First-principles data

According to PBEsol, the (10-10) surface of hcp Ru (space group P63/mmc) (4.6 Å film) has a work function of 5.0 eV. Measurements on the (10-10) surface of Ru (P63/mmc) find a work function of 4.6 eV (single crystal, (10-10) face, recommended from several methods).
According to HSE06, Au1 Ir1 Sn2 Zr2(11-20) (space group R3m) (film thickness 6.8 Å) has a work function of 4.4 eV.
At the PBEsol level, the (001) surface of AuO2 (space group I41/amd) (11.8 Å film) shows a work function of 6.5 eV.
At the RPBE level, the (100) surface of AgNiIn (space group I4mm) (4.7 Å film) shows a work function of 4.1 eV.
At the r2SCAN level, Hf1 Si1 Ta1(010) (space group Ima2) (film thickness 6.3 Å) shows a work function of 3.5 eV.
At the PBEsol level, As1 Nb2 P1(010) (space group Imm2) (film thickness 6.8 Å) shows a work function of 4.7 eV.
At the r2SCAN+rVV10 level, Al5 Mo1(10-10) (space group P6$_{3}$22) (film thickness 8.5 Å) shows a work function of 4.2 eV.
At the PBEsol level, FeB-type YNi(001) (film thickness 8.2 Å) shows a work function of 3.2 eV.
At the PBEsol level, the (010) surface of Fe3CoNi2 (space group C2/m) (5.4 Å film) shows a work function of 4.5 eV.
According to PBEsol, the (001) surface of Ba2CuO3 (space group Immm) (6.5 Å film) has a work function of 1.5 eV.
According to PBEsol, Mo2 Si6 W1(001) (space group C222) (film thickness 6.6 Å) has a work function of 4.3 eV.
According to PBEsol, a neutral Al monovacancy (next to 1 In and 3 Se) in a sheet of Al2 Ga1 In1 Se4 (cell size N$_{atoms}$ = 32) has a work function of 5.7 eV.